Simulation summary

- rhombohedral Ti6CSb [R-3, No. 148]: r2SCAN+rVV10 average DOS within approximately ±0.2 eV of the Fermi level 0.583 states/eV per atom
- rhombohedral Na2PbSe2O8 [R-3m, No. 166]: DFT-HSE06 calculated direct band gap 5.701 eV
- tetragonal Ca3MgCdAl [I4/mmm, No. 139]: r2SCAN+SOC calculated bandgap 0.00 eV
- rhombohedral Mg2Sc3AlO8 [R-3m, No. 166]: OFR2 heat of formation -3.26 eV per atom